G0W0@ωB97X-D3(BJ)//ωB97X-D3(BJ) run on gaseous InEt2, name: diethylindium (remark: not checked against measurements) finished: binding energy of occupied level 7 counted down from the HOMO, degenerate levels counted once = 12.8 eV, binding energy of occupied level 8 counted down from the HOMO, degenerate levels counted once = 14.3 eV, binding energy of occupied level 9 counted down from the HOMO, degenerate levels counted once = 14.5 eV, binding energy of occupied level 10 counted down from the HOMO, degenerate levels counted once = 14.9 eV, binding energy of occupied level 11 counted down from the HOMO, degenerate levels counted once = 19.7 eV, binding energy of occupied level 12 counted down from the HOMO, degenerate levels counted once = 23.3 eV
G0W0@ωB97X-D3(BJ)//ωB97X-D3(BJ) run on gaseous Ir(NMe2)3, name: tris(dimethylamido)iridium (remark: not checked against measurements) finished: binding energy of occupied level 7 counted down from the HOMO, degenerate levels counted once = 13.6 eV, binding energy of occupied level 8 counted down from the HOMO, degenerate levels counted once = 14.9 eV, binding energy of occupied level 9 counted down from the HOMO, degenerate levels counted once = 15.2 eV, binding energy of occupied level 10 counted down from the HOMO, degenerate levels counted once = 15.5 eV, binding energy of occupied level 11 counted down from the HOMO, degenerate levels counted once = 15.9 eV, binding energy of occupied level 12 counted down from the HOMO, degenerate levels counted once = 19.9 eV
G0W0@ωB97X-D3(BJ)//ωB97X-D3(BJ) run on gaseous SiClBrI, name: bromochloroiodosilyl radical (remark: not checked against measurements) finished: binding energy of occupied level 7 counted down from the HOMO, degenerate levels counted once = 12.2 eV, binding energy of occupied level 8 counted down from the HOMO, degenerate levels counted once = 12.9 eV, binding energy of occupied level 9 counted down from the HOMO, degenerate levels counted once = 13.3 eV, binding energy of occupied level 10 counted down from the HOMO, degenerate levels counted once = 13.6 eV, binding energy of occupied level 11 counted down from the HOMO, degenerate levels counted once = 13.9 eV, binding energy of occupied level 12 counted down from the HOMO, degenerate levels counted once = 14.2 eV
G0W0@ωB97X-D3(BJ)//ωB97X-D3(BJ) run on gaseous PhEt, name: ethylbenzene finished: binding energy of occupied level 7 counted down from the HOMO, degenerate levels counted once = 13.6 eV, binding energy of occupied level 8 counted down from the HOMO, degenerate levels counted once = 14.4 eV, binding energy of occupied level 9 counted down from the HOMO, degenerate levels counted once = 14.8 eV, binding energy of occupied level 10 counted down from the HOMO, degenerate levels counted once = 15.7 eV, binding energy of occupied level 11 counted down from the HOMO, degenerate levels counted once = 17.0 eV, binding energy of occupied level 12 counted down from the HOMO, degenerate levels counted once = 18.9 eV
G0W0@ωB97X-D3(BJ)//ωB97X-D3(BJ) run on gaseous In(SH)2, name: bis(sulfanyl)indium (remark: not checked against measurements) finished: binding energy of occupied level 7 counted down from the HOMO, degenerate levels counted once = 12.9 eV, binding energy of occupied level 8 counted down from the HOMO, degenerate levels counted once = 13.6 eV, binding energy of occupied level 9 counted down from the HOMO, degenerate levels counted once = 14.5 eV, binding energy of occupied level 10 counted down from the HOMO, degenerate levels counted once = 21.8 eV, binding energy of occupied level 11 counted down from the HOMO, degenerate levels counted once = 22.1 eV, binding energy of occupied level 12 counted down from the HOMO, degenerate levels counted once = 25.0 eV
G0W0@ωB97X-D3(BJ)//ωB97X-D3(BJ) run on gaseous SiH(OH)2, name: hydridodihydroxosilicon (remark: not checked against measurements) finished: binding energy of occupied level 7 counted down from the HOMO, degenerate levels counted once = 14.1 eV, binding energy of occupied level 8 counted down from the HOMO, degenerate levels counted once = 14.4 eV, binding energy of occupied level 9 counted down from the HOMO, degenerate levels counted once = 14.8 eV, binding energy of occupied level 10 counted down from the HOMO, degenerate levels counted once = 15.3 eV, binding energy of occupied level 11 counted down from the HOMO, degenerate levels counted once = 18.0 eV, binding energy of occupied level 12 counted down from the HOMO, degenerate levels counted once = 19.5 eV
G0W0@ωB97X-D3(BJ)//ωB97X-D3(BJ) run on gaseous Mo(NMe2)2, name: bis(dimethylamido)molybdenum (remark: not checked against measurements) finished: binding energy of occupied level 7 counted down from the HOMO, degenerate levels counted once = 8.7 eV, binding energy of occupied level 8 counted down from the HOMO, degenerate levels counted once = 8.8 eV, binding energy of occupied level 9 counted down from the HOMO, degenerate levels counted once = 10.6 eV, binding energy of occupied level 10 counted down from the HOMO, degenerate levels counted once = 10.9 eV, binding energy of occupied level 11 counted down from the HOMO, degenerate levels counted once = 11.8 eV, binding energy of occupied level 12 counted down from the HOMO, degenerate levels counted once = 12.1 eV
G0W0@ωB97X-D3(BJ)//ωB97X-D3(BJ) run on gaseous HfEt(NMe2), name: (dimethylamido)(ethyl)hafnium (remark: not checked against measurements; the spin-orbit correction may lower a closed shell slightly too much) finished: binding energy of occupied level 7 counted down from the HOMO, degenerate levels counted once = 13.3 eV, binding energy of occupied level 8 counted down from the HOMO, degenerate levels counted once = 14.2 eV, binding energy of occupied level 9 counted down from the HOMO, degenerate levels counted once = 14.9 eV, binding energy of occupied level 10 counted down from the HOMO, degenerate levels counted once = 15.2 eV, binding energy of occupied level 11 counted down from the HOMO, degenerate levels counted once = 15.6 eV, binding energy of occupied level 12 counted down from the HOMO, degenerate levels counted once = 15.9 eV
G0W0@ωB97X-D3(BJ)//ωB97X-D3(BJ) run on gaseous OsS3, name: osmium trisulfide (remark: not checked against measurements) finished: binding energy of occupied level 7 counted down from the HOMO, degenerate levels counted once = 13.8 eV, binding energy of occupied level 8 counted down from the HOMO, degenerate levels counted once = 21.6 eV, binding energy of occupied level 9 counted down from the HOMO, degenerate levels counted once = 22.4 eV
G0W0@ωB97X-D3(BJ)//ωB97X-D3(BJ) run on gaseous RuH(CO)3, name: tricarbonylhydridoruthenium (remark: not checked against measurements) finished: binding energy of occupied level 7 counted down from the HOMO, degenerate levels counted once = 10.5 eV, binding energy of occupied level 8 counted down from the HOMO, degenerate levels counted once = 14.5 eV, binding energy of occupied level 9 counted down from the HOMO, degenerate levels counted once = 15.6 eV, binding energy of occupied level 10 counted down from the HOMO, degenerate levels counted once = 15.7 eV, binding energy of occupied level 11 counted down from the HOMO, degenerate levels counted once = 16.2 eV, binding energy of occupied level 12 counted down from the HOMO, degenerate levels counted once = 16.5 eV
G0W0@ωB97X-D3(BJ)//ωB97X-D3(BJ) run on gaseous SiFBrI2, name: bromofluorodiiodosilane finished: binding energy of occupied level 7 counted down from the HOMO, degenerate levels counted once = 12.8 eV, binding energy of occupied level 8 counted down from the HOMO, degenerate levels counted once = 13.0 eV, binding energy of occupied level 9 counted down from the HOMO, degenerate levels counted once = 15.5 eV, binding energy of occupied level 10 counted down from the HOMO, degenerate levels counted once = 16.6 eV, binding energy of occupied level 11 counted down from the HOMO, degenerate levels counted once = 18.8 eV
G0W0@ωB97X-D3(BJ)//ωB97X-D3(BJ) run on gaseous Ti(OEt), name: ethoxotitanium (remark: not checked against measurements; a ground state's spin is unsure) finished: binding energy of occupied level 7 counted down from the HOMO, degenerate levels counted once = 15.8 eV, binding energy of occupied level 8 counted down from the HOMO, degenerate levels counted once = 19.9 eV, binding energy of occupied level 9 counted down from the HOMO, degenerate levels counted once = 23.6 eV, binding energy of occupied level 10 counted down from the HOMO, degenerate levels counted once = 29.5 eV
G0W0@ωB97X-D3(BJ)//ωB97X-D3(BJ) run on gaseous RuH3, name: ruthenium trihydride (remark: not checked against measurements) finished: binding energy of occupied level 7 counted down from the HOMO, degenerate levels counted once = 12.1 eV
G0W0@ωB97X-D3(BJ)//ωB97X-D3(BJ) run on gaseous Sr(O2CH), name: (formato)strontium (remark: not checked against measurements) finished: binding energy of occupied level 7 counted down from the HOMO, degenerate levels counted once = 19.7 eV, binding energy of occupied level 8 counted down from the HOMO, degenerate levels counted once = 30.0 eV, binding energy of occupied level 9 counted down from the HOMO, degenerate levels counted once = 32.9 eV
G0W0@ωB97X-D3(BJ)//ωB97X-D3(BJ) run on gaseous Ir(Me-amd), name: (N,N'-dimethylacetamidinato)iridium (remark: not checked against measurements) finished: binding energy of occupied level 7 counted down from the HOMO, degenerate levels counted once = 12.0 eV, binding energy of occupied level 8 counted down from the HOMO, degenerate levels counted once = 12.0 eV, binding energy of occupied level 9 counted down from the HOMO, degenerate levels counted once = 13.9 eV, binding energy of occupied level 10 counted down from the HOMO, degenerate levels counted once = 14.2 eV, binding energy of occupied level 11 counted down from the HOMO, degenerate levels counted once = 14.7 eV, binding energy of occupied level 12 counted down from the HOMO, degenerate levels counted once = 15.6 eV
G0W0@ωB97X-D3(BJ)//ωB97X-D3(BJ) run on gaseous MoCl2(CO), name: carbonyldichloromolybdenum (remark: not checked against measurements; a ground state's spin is unsure) finished: binding energy of occupied level 7 counted down from the HOMO, degenerate levels counted once = 12.2 eV, binding energy of occupied level 8 counted down from the HOMO, degenerate levels counted once = 12.5 eV, binding energy of occupied level 9 counted down from the HOMO, degenerate levels counted once = 13.0 eV, binding energy of occupied level 10 counted down from the HOMO, degenerate levels counted once = 13.1 eV, binding energy of occupied level 11 counted down from the HOMO, degenerate levels counted once = 13.5 eV, binding energy of occupied level 12 counted down from the HOMO, degenerate levels counted once = 16.5 eV
G0W0@ωB97X-D3(BJ)//ωB97X-D3(BJ) run on gaseous TaF2(NH2), name: amidodifluorotantalum (remark: not checked against measurements) finished: binding energy of occupied level 7 counted down from the HOMO, degenerate levels counted once = 16.2 eV, binding energy of occupied level 8 counted down from the HOMO, degenerate levels counted once = 16.9 eV, binding energy of occupied level 9 counted down from the HOMO, degenerate levels counted once = 17.7 eV, binding energy of occupied level 10 counted down from the HOMO, degenerate levels counted once = 27.2 eV, binding energy of occupied level 11 counted down from the HOMO, degenerate levels counted once = 35.7 eV, binding energy of occupied level 12 counted down from the HOMO, degenerate levels counted once = 36.5 eV
G0W0@ωB97X-D3(BJ)//ωB97X-D3(BJ) run on gaseous HfCl3(OEt), name: trichloro(ethoxo)hafnium (remark: not checked against measurements) finished: binding energy of occupied level 7 counted down from the HOMO, degenerate levels counted once = 13.6 eV, binding energy of occupied level 8 counted down from the HOMO, degenerate levels counted once = 14.1 eV, binding energy of occupied level 9 counted down from the HOMO, degenerate levels counted once = 14.3 eV, binding energy of occupied level 10 counted down from the HOMO, degenerate levels counted once = 15.3 eV, binding energy of occupied level 11 counted down from the HOMO, degenerate levels counted once = 16.8 eV, binding energy of occupied level 12 counted down from the HOMO, degenerate levels counted once = 17.0 eV
G0W0@ωB97X-D3(BJ)//ωB97X-D3(BJ) run on gaseous RuMeCl2, name: dichloro(methyl)ruthenium (remark: not checked against measurements) finished: binding energy of occupied level 7 counted down from the HOMO, degenerate levels counted once = 11.7 eV, binding energy of occupied level 8 counted down from the HOMO, degenerate levels counted once = 12.0 eV, binding energy of occupied level 9 counted down from the HOMO, degenerate levels counted once = 12.0 eV, binding energy of occupied level 10 counted down from the HOMO, degenerate levels counted once = 12.2 eV, binding energy of occupied level 11 counted down from the HOMO, degenerate levels counted once = 12.6 eV, binding energy of occupied level 12 counted down from the HOMO, degenerate levels counted once = 13.3 eV
G0W0@ωB97X-D3(BJ)//ωB97X-D3(BJ) run on gaseous MoO2Br2, name: dibromodioxomolybdenum (remark: not checked against measurements) finished: binding energy of occupied level 7 counted down from the HOMO, degenerate levels counted once = 14.1 eV, binding energy of occupied level 8 counted down from the HOMO, degenerate levels counted once = 14.5 eV, binding energy of occupied level 9 counted down from the HOMO, degenerate levels counted once = 14.8 eV, binding energy of occupied level 10 counted down from the HOMO, degenerate levels counted once = 15.2 eV, binding energy of occupied level 11 counted down from the HOMO, degenerate levels counted once = 15.6 eV, binding energy of occupied level 12 counted down from the HOMO, degenerate levels counted once = 24.8 eV
G0W0@ωB97X-D3(BJ)//ωB97X-D3(BJ) run on gaseous Y(vinyl)Cl2, name: dichloro(vinyl)yttrium (remark: not checked against measurements) finished: binding energy of occupied level 7 counted down from the HOMO, degenerate levels counted once = 14.7 eV, binding energy of occupied level 8 counted down from the HOMO, degenerate levels counted once = 16.5 eV, binding energy of occupied level 9 counted down from the HOMO, degenerate levels counted once = 19.6 eV, binding energy of occupied level 10 counted down from the HOMO, degenerate levels counted once = 23.6 eV, binding energy of occupied level 11 counted down from the HOMO, degenerate levels counted once = 23.8 eV, binding energy of occupied level 12 counted down from the HOMO, degenerate levels counted once = 24.7 eV
G0W0@ωB97X-D3(BJ)//ωB97X-D3(BJ) run on gaseous SeI2, name: selenium diiodide finished: binding energy of occupied level 7 counted down from the HOMO, degenerate levels counted once = 19.7 eV
G0W0@ωB97X-D3(BJ)//ωB97X-D3(BJ) run on gaseous Mo(NtBu)2H, name: bis(tert-butylimido)hydridomolybdenum (remark: not checked against measurements) finished: binding energy of occupied level 7 counted down from the HOMO, degenerate levels counted once = 10.3 eV, binding energy of occupied level 8 counted down from the HOMO, degenerate levels counted once = 10.8 eV, binding energy of occupied level 9 counted down from the HOMO, degenerate levels counted once = 11.9 eV, binding energy of occupied level 10 counted down from the HOMO, degenerate levels counted once = 12.3 eV, binding energy of occupied level 11 counted down from the HOMO, degenerate levels counted once = 12.7 eV, binding energy of occupied level 12 counted down from the HOMO, degenerate levels counted once = 12.9 eV
G0W0@ωB97X-D3(BJ)//ωB97X-D3(BJ) run on gaseous Zr(GeH3)Cl3, name: trichloro(germyl)zirconium (remark: not checked against measurements) finished: binding energy of occupied level 7 counted down from the HOMO, degenerate levels counted once = 13.8 eV, binding energy of occupied level 8 counted down from the HOMO, degenerate levels counted once = 18.0 eV, binding energy of occupied level 9 counted down from the HOMO, degenerate levels counted once = 24.9 eV, binding energy of occupied level 10 counted down from the HOMO, degenerate levels counted once = 38.6 eV
G0W0@ωB97X-D3(BJ)//ωB97X-D3(BJ) run on gaseous PH2I, name: iodophosphine (remark: not checked against measurements) finished: binding energy of occupied level 7 counted down from the HOMO, degenerate levels counted once = 22.4 eV
G0W0@ωB97X-D3(BJ)//ωB97X-D3(BJ) run on gaseous Ti(C5Me5)(OMe)3, name: trimethoxo(pentamethylcyclopentadienyl)titanium (remark: not checked against measurements) finished: binding energy of occupied level 7 counted down from the HOMO, degenerate levels counted once = 11.7 eV, binding energy of occupied level 8 counted down from the HOMO, degenerate levels counted once = 11.8 eV, binding energy of occupied level 9 counted down from the HOMO, degenerate levels counted once = 12.6 eV, binding energy of occupied level 10 counted down from the HOMO, degenerate levels counted once = 13.3 eV, binding energy of occupied level 11 counted down from the HOMO, degenerate levels counted once = 13.6 eV, binding energy of occupied level 12 counted down from the HOMO, degenerate levels counted once = 13.8 eV
G0W0@ωB97X-D3(BJ)//ωB97X-D3(BJ) run on gaseous SiH2F, name: fluorosilyl radical (remark: not checked against measurements) finished: binding energy of occupied level 7 counted down from the HOMO, degenerate levels counted once = 18.9 eV, binding energy of occupied level 8 counted down from the HOMO, degenerate levels counted once = 19.3 eV, binding energy of occupied level 9 counted down from the HOMO, degenerate levels counted once = 37.2 eV
G0W0@ωB97X-D3(BJ)//ωB97X-D3(BJ) run on gaseous HfCpBr2, name: dibromo(cyclopentadienyl)hafnium (remark: not checked against measurements) finished: binding energy of occupied level 7 counted down from the HOMO, degenerate levels counted once = 11.5 eV, binding energy of occupied level 8 counted down from the HOMO, degenerate levels counted once = 11.8 eV, binding energy of occupied level 9 counted down from the HOMO, degenerate levels counted once = 13.9 eV, binding energy of occupied level 10 counted down from the HOMO, degenerate levels counted once = 14.3 eV, binding energy of occupied level 11 counted down from the HOMO, degenerate levels counted once = 14.5 eV, binding energy of occupied level 12 counted down from the HOMO, degenerate levels counted once = 18.3 eV
G0W0@ωB97X-D3(BJ)//ωB97X-D3(BJ) run on gaseous Os(OH)3, name: trihydroxoosmium (remark: not checked against measurements) finished: binding energy of occupied level 7 counted down from the HOMO, degenerate levels counted once = 12.6 eV, binding energy of occupied level 8 counted down from the HOMO, degenerate levels counted once = 13.8 eV, binding energy of occupied level 9 counted down from the HOMO, degenerate levels counted once = 14.2 eV, binding energy of occupied level 10 counted down from the HOMO, degenerate levels counted once = 14.5 eV, binding energy of occupied level 11 counted down from the HOMO, degenerate levels counted once = 17.2 eV, binding energy of occupied level 12 counted down from the HOMO, degenerate levels counted once = 18.0 eV
G0W0@ωB97X-D3(BJ)//ωB97X-D3(BJ) run on gaseous Cu(OH)2, name: dihydroxocopper (remark: not checked against measurements) finished: binding energy of occupied level 7 counted down from the HOMO, degenerate levels counted once = 12.2 eV, binding energy of occupied level 8 counted down from the HOMO, degenerate levels counted once = 12.6 eV, binding energy of occupied level 9 counted down from the HOMO, degenerate levels counted once = 13.1 eV, binding energy of occupied level 10 counted down from the HOMO, degenerate levels counted once = 13.7 eV, binding energy of occupied level 11 counted down from the HOMO, degenerate levels counted once = 14.2 eV, binding energy of occupied level 12 counted down from the HOMO, degenerate levels counted once = 14.6 eV
G0W0@ωB97X-D3(BJ)//ωB97X-D3(BJ) run on gaseous Rh(O2CH)3, name: tris(formato)rhodium (remark: not checked against measurements) finished: binding energy of occupied level 7 counted down from the HOMO, degenerate levels counted once = 13.7 eV, binding energy of occupied level 8 counted down from the HOMO, degenerate levels counted once = 15.5 eV, binding energy of occupied level 9 counted down from the HOMO, degenerate levels counted once = 16.1 eV, binding energy of occupied level 10 counted down from the HOMO, degenerate levels counted once = 16.7 eV, binding energy of occupied level 11 counted down from the HOMO, degenerate levels counted once = 17.1 eV, binding energy of occupied level 12 counted down from the HOMO, degenerate levels counted once = 17.6 eV
G0W0@ωB97X-D3(BJ)//ωB97X-D3(BJ) run on gaseous CrCpF, name: (cyclopentadienyl)fluorochromium (remark: not checked against measurements) finished: binding energy of occupied level 7 counted down from the HOMO, degenerate levels counted once = 12.8 eV, binding energy of occupied level 8 counted down from the HOMO, degenerate levels counted once = 13.1 eV, binding energy of occupied level 9 counted down from the HOMO, degenerate levels counted once = 13.4 eV, binding energy of occupied level 10 counted down from the HOMO, degenerate levels counted once = 13.6 eV, binding energy of occupied level 11 counted down from the HOMO, degenerate levels counted once = 13.9 eV, binding energy of occupied level 12 counted down from the HOMO, degenerate levels counted once = 14.2 eV